* orthorhombic SnCdCs₂ (Cmcm), non-spin-polarized: r2SCAN ΔEf -0.3 eV atom⁻¹